DFT results

GaAl6As7 (I-4m2) by DFT-r2SCAN → harmonic average of the effective mass of holes over crystal directions 0.252 m_e
MgGaAlSe2STe (P1) by DFT-r2SCAN (remark: doubtful) → harmonic average of the effective mass of holes over crystal directions 1.085 m_e